[r²SCAN+D3(BJ)-ATM+SOC] YScAsTe (space group Cm): density of states N(E) averaged over approximately EF ± 0.4 eV = 0.431 states/eV per atom
[HSE06] CaSnCd₂O₄ (space group Pmm2): formation energy = -1.51 eV per atom